compound, space group, system, method, formation energy [eV]
Sc3InAl2N6, C2, "neutral Sc on the Al site (site 2 of 2), 36-atom simulation cell, with respect to the elemental phases", MACE-MPA-0 (machine-learned potential), -1.60
Al3FeCo2Ni2, I4mm, "neutral Co-on-Al antisite (site 1 of 3), 32-atom cell, from the pure elements", PET-OMat-S (machine-learned potential), 1.48